Simulation summary

compound	symmetry	case	theory	remark	result
amorphous In-Ga mixed oxide with a molar In-to-Ga ratio of 1:1	-	Ga atom (bonded to 6 O at 1.88 to 2.16 Å), defect-free, melt-quenched sample 1	r2SCAN meta-GGA	such values missed their lab check; a learned potential made the glass	⁷¹Ga quadrupolar coupling constant C_Q -21.3 MHz; asymmetry parameter of the nuclear quadrupole interaction 0.51
Ru at the Rh(111)/TiN(111) coincidence interface with Ti-terminated TiN	-	areal solute density 1/1.00 nm⁻², commensurate 16:13 surface cells, θ = 13.9°, ε(TiN) = -0.4%, -0.4%	RPBE	the same calculation in r2SCAN missed its lab check; an idealized interface, with no sites tried inside the TiN; the conductor would break within itself first	Rice-Wang change in work of separation per solute atom, solute on the TiN fracture surface (negative if embrittling) -0.06 eV
hydroxylated α-cristobalite SiO2(101) (single silanols, 4.9 OH/nm²)	-	N atom (in C12H16HfN; bonded to 2 H and Hf; accepting 2 H bonds from O) of the adsorbed product of the step O-Hf(MeCp)2(OMe)* + NH3 → O-Hf(MeCp)2(NH2)* + MeOH (earlier: Hf(MeCp)2Me(OMe) binds at O-H and loses Me as CH4), coverage 0.61 × 10¹⁴ cm⁻²	PBEsol ΔSCF on r²SCAN+rVV10 geometries	not checked against measurements; the product may have lower forms	ΔBE(N 1s) vs. gas-phase NH3 (reference N bonded to 3 H) -2.00 eV
InGaZnO4 (amorphous, quench rate = 3 K/ps)	-	O atom (neighbours Ga at 1.84 Å (which has 5 O), Zn at 2.01 Å (4 O), In at 2.13 Å (6 O), In at 2.30 Å (5 O); 3.32 Å from the defect) at an O vacancy holding one H (charge -1; as H on metal; the missing O was bonded to 2 In and 1 Ga; nearest metals Ga at 1.7 Å, In at 1.8 Å, In at 2.2 Å, Ga at 3.3 Å and Zn at 3.5 Å)	r2SCAN meta-GGA	not checked against measurements; a learned potential made the glass; it may ionize in a larger cell; metals trap two of the electrons, and in HSE06 such forms are almost never as stable as charge +1; without the cell's charged background, about 0.2 eV higher per unit of positive charge; with the core hole its sign may differ	initial-state O 1s core-level shift (CLS) from the mean O binding energy in the defect-free film -0.06 eV; O 1s binding energy shift in the initial-state approximation, relative to the same atom without the defect -0.42 eV
AlNi	#221	diffusion of interstitial oxygen	r²SCAN + harmonic transition-state theory	not checked against measurements; rough, as the barrier is comparable to kT; most of the impurity would be trapped at vacancies, so a measured diffusivity would be lower	log10 of the diffusion coefficient in m²/s at 100 °C -8.5; log10 of the diffusion coefficient in m²/s at 400 °C -8.4; log10 of the diffusion coefficient in m²/s at 800 °C -8.3; Arrhenius activation energy Ea of diffusion at 400 °C 0.02 eV; log10 D0 (D0 in m²/s, T = 400 °C) -8.2
Au on Pt's site beside a vacancy of Se in free-standing monolayer 1T-PtSe2	-	-	HSE06 hybrid DFT	such sites, shapes and spins missed their lab check	d_min(Au–Se) in charge state 0 2.49 Å; net atomic charge of Au from Bader analysis, charge state 0 0.15 e; d_min(Au–Se) in charge state -1 2.47 Å; net atomic charge of Au from Bader analysis, charge state -1 0.16 e
electron-induced loss of a singly charged chlorine cation from gas-phase CH2Cl2 leaving neutral CH2Cl and 2 free electrons	-	-	PBE0-D3(BJ)//ωB97X-D3(BJ)	-	thermodynamic energy threshold E_thr at 0 K 16.27 eV
c-Si	-	interstitial carbon atom (C_i), charge -1, spin 1/2, about Cs symmetry, nucleus: Si with 4 Si at 2.33 to 2.36 Å, 5.49 Å from the atom with the most spin, mean of 2 alike	r²SCAN on HSE06 geometries	the isotropic part lacks core polarization	A_iso(²⁹Si) -20.5 MHz; ²⁹Si anisotropic hyperfine parameter b (with A∥ = a + 2b) -0.79 MHz
amorphous In2O3	-	O atom (bonded to 3 In; 3.07 Å from the defect) (the higher in coupling of 2 such) at an O vacancy holding one H (charge +1; as H on metal; the missing O was bonded to 4 In; nearest metals In at 1.9 Å, In at 2.2 Å, In at 2.3 Å, In at 2.5 Å and In at 3.7 Å)	LAK on r²SCAN geometries	such values missed their lab check; a learned potential made the glass	C_Q(¹⁷O) 5.02 MHz
clean alpha-Al2O3 (0001)	-	band of the antisymmetric deformation of CH3 bonded to N (mixed with the antisymmetric deformation of CH3 bonded to Si; 4 modes per cell) at the reacting site after the step SiMe3(NMe2) → SiMe3* + NMe2*, simulation cell of 1.4 nm²	r²SCAN+rVV10	such values missed their lab check in r2SCAN+rVV10; the product may have lower forms	mean harmonic wavenumber weighted by IR intensity 1477 1/cm; harmonic wavenumber with deuterium substituted for hydrogen 1064 1/cm
amorphous In-Zn mixed oxide with a molar In-to-Zn ratio of 2:1	-	In atom (bonded to 5 O at 2.10 to 2.28 Å), defect-free, melt-quenched sample 1	r2SCAN meta-GGA	such values missed their lab check, which had only other elements; a learned potential made the glass	nuclear quadrupole interaction constant C_Q(¹¹⁵In) 289 MHz; asymmetry parameter of the nuclear quadrupole interaction 0.23
amorphous InGaZnO_x (In/Ga/Zn molar ratio 5/1/6)	-	O atom (bonded to 2 In and 2 Zn; 3.76 Å from the defect) at an O vacancy holding two H (charge +2; as one H on metal and a hydroxyl; the missing O was bonded to 1 In and 3 Zn; nearest metals Zn at 1.8 Å, In at 2.0 Å, Zn at 2.4 Å, Zn at 2.4 Å and In at 3.6 Å)	r2SCAN meta-GGA	not checked against measurements; a learned potential made the glass; includes a lasting rearrangement of the glass; without the cell's charged background, about 0.2 eV higher per unit of positive charge; with the core hole its sign may differ	initial-state O 1s core-level shift (CLS) from the mean O binding energy in the defect-free film 0.11 eV; O 1s binding energy shift in the initial-state approximation, relative to the same atom without the defect 0.04 eV